Simulation summary

Within PBEsol on HSE06 geometries, an aluminum–oxygen defect pair (Al_Ga–O_i) in IGZO (space group No. 10) (Ga and Zn ordered in rows, charge +1, spin 1/2, about Cs symmetry, nucleus: In with 6 O at 2.13 to 2.36 Å, 2.36 Å from the atom with the most spin) (remark: the isotropic part lacks core polarization) is found to have an isotropic part of the ¹¹⁵In hyperfine interaction of -17.1 MHz and an anisotropic ¹¹⁵In hyperfine interaction constant b (A∥ = a + 2b) of -0.58 MHz.